Computed values

1. (11-20)-oriented rhombohedral Ti2NbMoC4 surface [R-3m, #166], 4.6 Å film: r2SCAN+SOC vacuum work function 4.04 eV
2. (100)-oriented monoclinic AgInSn3 surface [C2/m, #12], 9.2 Å film: DFT-r2SCAN vacuum work function 4.00 eV